the gas-phase reaction SrMe2 → SrMe + Me was studied in PBE0-D3(BJ), where its r(Sr-C), leaving ligand, reactant geometry equals 2.516 Å, its total Mayer-Wiberg bond order to the leaving ligand equals 0.46, its k_rel (relaxed force constant) of the bond undergoing dissociation equals 93 N/m, its Bader charge of the leaving ligand in the reactant equals -0.75 e and its vertical bond dissociation energy, electronic energy only equals 235 kJ mol⁻¹.